First-principles data

PdSi/InAs(110) Schottky contact | DFT (r2SCAN) | interfacial energy per unit area (γ_int): 0.676 J/m2
Rh/Cd2SeTe(110) Schottky contact | DFT (r2SCAN) | interfacial energy per unit area (γ_int): 0.916 J/m2